Simulation summary

HfTiC2 (space group Pmmn) (lattice parameters set to HfZrC2 values) was studied in r²SCAN+SOC, where its D(E) averaged from about 0.2 eV below to about 0.2 eV above E_F equals 0.138 states/eV per atom.
PdCu6Ge (space group P-6m2) was studied in DFT-HSE06, where its D(E) averaged from about 0.2 eV below to about 0.2 eV above E_F equals 0.236 states/eV per atom.